Computed values

r2SCAN+rVV10 predicts that wurtzite AlN with Sb on 25% of the cation sites (stress-free, one quasi-random Al36Sb12N48 cell) has a density of 4.542 g/cm³, an effective polar phonon frequency (perpendicular to c) of 385 cm-1 and an effective polar phonon frequency (along c) of 432 cm-1. r2SCAN+rVV10 gives wurtzite AlN doped with 8.33% Gd on the cation sites (zero pressure, one Al44Gd4N48 SQS) a density of 3.933 g/cm³, an effective polar phonon frequency (perpendicular to c) of 632 cm-1 and an effective polar phonon frequency (along c) of 567 cm-1. r2SCAN+rVV10 predicts that scandium-doped Hf0.5Zr0.5O2, monoclinic P21/c polymorph, 6.25% cation-site substitution, 1.56% of O sites vacant as compensation (in-plane lattice fixed to the polar phase's (111) plane at -1% biaxial strain, most stable orientation of this phase, one Hf15Zr15Sc2O63 special quasirandom structure) (remark: the monoclinic phase is strongly distorted) has a density of 7.682 g/cm³ and an effective polar phonon frequency of 304 cm-1. r2SCAN+rVV10 gives Pca2₁ Hf0.5Zr0.5O2 with 3.12% Sr on cation sites, compensated by vacancies on 1.56% of O sites ((111) film, +1% epitaxial strain, one Zr16Hf15SrO63 SQS supercell) a density of 7.951 g/cm³ and an effective polar phonon frequency of 293 cm-1. PBEsol gives O atoms randomly occupying interstitial sites in rhodium aluminide (RhAl) [Pm-3m] (concentration of 6.1 per 100 host sites) a density of 7.92 g/cm³ and a volume change from the perfect crystal with as many sites (uncertain by 0.5 points or more) of 5.4 %. r2SCAN+rVV10 predicts that wurtzite ZnO doped with 33.3% Mg on the cation sites ((0001) film, 0% epitaxial strain, one Zn32Mg16O48 SQS supercell) has a density of 4.797 g/cm³, an effective polar phonon frequency (perpendicular to c) of 442 cm-1 and an effective polar phonon frequency (along c) of 408 cm-1. r2SCAN+rVV10 gives Pca2₁ Hf0.5Zr0.5O2 with 6.25% Gd on cation sites, compensated by vacancies on 1.56% of O sites ((111) film, -3% epitaxial strain, one Hf15Zr15Gd2O63 SQS supercell) a density of 8.471 g/cm³ and an effective polar phonon frequency of 308 cm-1. r2SCAN+rVV10 gives wurtzite GaN doped with 16.7% Lu on the cation sites ((0001) film, -1% epitaxial strain, one Ga40Lu8N48 SQS supercell) a density of 7.052 g/cm³, an effective polar phonon frequency (perpendicular to c) of 544 cm-1 and an effective polar phonon frequency (along c) of 500 cm-1. r2SCAN+rVV10 gives polar orthorhombic (Pca21) ZrO2 with Mg on 3.12% of the cation sites and compensating vacancies on 1.56% of the O sites ((111) film at +1% biaxial strain, one quasi-random Zr31MgO63 cell) a density of 5.840 g/cm³ and an effective polar phonon frequency of 293 cm-1. r2SCAN+rVV10 predicts that Gd/Ta co-substituted Pca2₁ ZrO2 (Gd on 6.25% of cation sites, Ta on 6.25% of cation sites) (zero pressure, one Zr28Gd2Ta2O64 SQS) has a density of 6.468 g/cm³ and an effective polar phonon frequency of 299 cm-1. r2SCAN+rVV10 gives polar o-phase (Pca21) Hf0.5Zr0.5O2 containing uncompensated O vacancies at a site concentration of 1.56% ((001) film, -2% epitaxial strain, one Hf16Zr16O63 SQS supercell) a density of 8.487 g/cm³ and an effective polar phonon frequency of 330 cm-1. r2SCAN+rVV10 predicts that wurtzite GaN doped with 50% Sc on the cation sites ((0001) film, -3% epitaxial strain, one Ga24Sc24N48 SQS supercell) has a density of 4.770 g/cm³, an effective polar phonon frequency (perpendicular to c) of 556 cm-1 and an effective polar phonon frequency (along c) of 490 cm-1.